DFT results

At the optB88-vdW level, TaNiB (Cmcm) (at 8 GPa) shows a density of states within about 0.2 eV of the Fermi level of 0.334 states/eV per atom.
At the HSE06+BSE level, tetragonal lutetium bismuth potassium fluoride LuBiK2F8 (P4/mmm, No. 123) (remark: doubtful) shows a binding energy of the lowest direct exciton of 2.133 eV, an energy of the lowest bright exciton of 4.916 eV and a refractive index at 589 nm with excitons of 1.685.
At the HSE06+D3(BJ) level, trigonal W2VS5Te (P3m1, No. 156) shows a density of states within about 0.2 eV of the Fermi level of 0.047 states/eV per atom, a spin polarisation near the Fermi level of 52.86 % and a largest spin moment on one atom of 1.102 μB.
Experimentally, unstrained In (I4/mmm) has a refractive index of 1.29 (at 600 nm, 298 K). At the DFT-PBEsol level, body-centered tetragonal In (ε_[001] = +3%, uniaxial) shows a reflectance at 589 nm of 88.75 %, a refractive index at 589 nm of 1.136, an extinction coefficient at 589 nm of 5.983, a refractive index at 193 nm of 0.118 and an extinction coefficient at 193 nm of 1.786.
At the hybrid DFT (HSE06) level, tetragonal AgAlSiTe4 (I-4, No. 82) (ε_[001] = +0.8%, uniaxial) shows a mean transverse strain of -0.303 %.
At the r2SCAN+rVV10+SOC level, LiSc2BiO6 (R3) (-2.25% biaxial strain in the (0001) plane, other dimensions held) shows a theoretical smallest direct gap of 2.974 eV.
According to r2SCAN+D3(BJ), monoclinic C20H12F2N4O4 (C2/c, No. 15) ((100) biaxial strain, ε = +1.5%) (remark: doubtful) has a hole mass (harmonic mean over directions) of 8.410 m_e.
According to DFT-PBEsol, monoclinic Au2CdGeS3Se (Cm, No. 8) has a volume of 22.5 Å³ per atom.
According to DFT-PBEsol, orthorhombic potassium indium telluride KInTe (Cmcm, No. 63) has a density of 4.338 g/cm³, a mean distance to the nearest neighbour of 3.112 Å, a lattice constant a of 4.357 Å, a lattice constant b of 18.53 Å, a lattice constant c of 5.339 Å and a mean distance from the Te site to its 2 nearest neighbours of 2.937 Å.
At the r2SCAN+D3(BJ) level, orthorhombic N2O (Pnma, No. 62) (external pressure of 8 GPa) (remark: doubtful) shows a mean electron mass of 2.88 electron masses.
According to AM05, tetragonal yttrium copper silicide YCuSi (P4/nmm, No. 129) has a density of states within about 0.2 eV of the Fermi level of 0.392 states/eV per atom.
According to DFT-PBEsol, rhombohedral calcium hafnium oxide CaHfO3 (R-3, No. 148) has a mean electron mass of 0.49 electron masses.
According to SCAN, SnZrBr6 (C2/m) (remark: doubtful: it includes the strain energy of another functional's geometry) has an energy of formation of -1.41 eV per atom.
At the DFT-PBEsol level, Ge4Sn2S3Se3 (Cm) shows a density of 5.345 g/cm³, a mean distance to the nearest neighbour of 2.613 Å, a lattice constant a of 20.19 Å, a lattice constant b of 3.958 Å, a lattice constant c of 7.126 Å and a β of the conventional cell of 110.0 °.
According to BEEF-vdW, trigonal nickel gallium selenide Ni2Ga2Se5 (P-3m1, No. 164) has a volume of 22.2 Å³ per atom.
According to DFT (r2SCAN), Ru6Al5Sn (Cmmm) (on the lattice of Ru6Al5Ge) has a density of states within about 0.4 eV of the Fermi level of 0.632 states/eV per atom.
At the r2SCAN-L level, trigonal Ti2WPt3 intermetallic (P3m1, No. 156) (external pressure of 12 GPa) (remark: doubtful: the average over energy may be far from the value at the Fermi level itself, and can even change the other way) shows a density of states within about 0.2 eV of the Fermi level of 0.855 states/eV per atom.
At the WC level, trigonal lithium cerium antimonide Li3CeSb2 (P-3m1, No. 164) (under +2.4% shear between [11-20] and [1-100]) shows a largest spin moment on one atom of 0.803 μB, an energy relative to the unstrained cell of 1.564 meV/atom and a shear stress of 0.964 GPa.
According to SOGGA, Mo2Ni (I4/mcm) (-1.6% biaxial strain in the (001) plane) has a volume of 13.4 Å³ per atom.
At the GW (G0W0 from PBEsol) level, wurtzite-derived Mg2SbN3 (Cmc21) shows a theoretical smallest direct gap of 2.653 eV.
In experiments on MgS (Fm-3m), the refractive index is 2.268 (at 589 nm, 298 K). According to G0W0+BSE, rock-salt MgS (Fm-3m) has a refractive index at 589 nm with excitons of 2.481.
According to DFT (r2SCAN), monoclinic Ba4PtNi intermetallic (C2/m, No. 12) (at the lattice parameters of Ba4PtPd) has a density of states within about 0.2 eV of the Fermi level of 0.519 states/eV per atom.
According to DFT-PBEsol, rhombohedral CdH12TeO9 (R3, No. 146) (at the lattice parameters of MgH12TeO9) has a bulk modulus of 56 GPa.
At the hybrid DFT (HSE06) level, trigonal tantalum aluminum silicide TaAlSi (P3_112, No. 151) shows an elastic constant C33 of 419.5 GPa, an elastic constant C44 of 80.83 GPa, a Poisson's ratio (Hill average) of 0.232, a longitudinal speed of sound in a polycrystal of 6.107 km/s, a transverse speed of sound in a polycrystal of 3.608 km/s and an elastic Debye temperature of 478.2 K.
According to v2-sregTM, tetragonal TaCo2In intermetallic (P4/mmm, No. 123) has a theoretical band gap of 0.00 eV.
According to DFT (r2SCAN), trigonal Cd2Zn4S5Te (P3, No. 143) has a density of 4.711 g/cm³, a mean distance to the nearest neighbour of 2.398 Å, a lattice constant a of 6.945 Å, a lattice constant c of 6.534 Å and a mean distance from the Cd site to its first shell of neighbours of 2.541 Å.
According to HSE06@PBE, trigonal Ga4TeSe2S (P3m1, No. 156) has a theoretical band gap of 1.04 eV.
At the PBEsol+DMFT level, tetragonal calcium manganese phosphide CaMn2P2 (I4/mmm, No. 139) shows a largest lasting moment of a d shell in the paramagnet of 1.007 μB, a largest instantaneous moment of a d shell of 2.114 μB and a mass enhancement of the quasiparticles of 2.357.
At the SCAN level, rhombohedral barium strontium rhodium germanide BaSrRhGe (R3m, No. 160) (remark: doubtful) shows a mean Fermi velocity of 2.363 10⁵ m/s.
At the hybrid DFT (HSE06) level, Hf2ZrNi4As4 (I-42m) (remark: doubtful: it includes the strain energy of another functional's geometry) shows an energy of formation of -0.85 eV per atom.
According to MACE-MPA-0 (machine-learned potential), Ba2CaTaO6 (C2/m) (+1% biaxial strain in the (001) plane, other dimensions held) has an energy relative to the unstrained cell of 2.087 meV/atom and a mean in-plane stress, positive in tension of 2.063 GPa.
At the DFT-PBEsol level, orthorhombic LaZn2GaAl intermetallic (Imm2, No. 44) (external pressure of 8 GPa) shows a density of states within about 0.2 eV of the Fermi level of 0.275 states/eV per atom.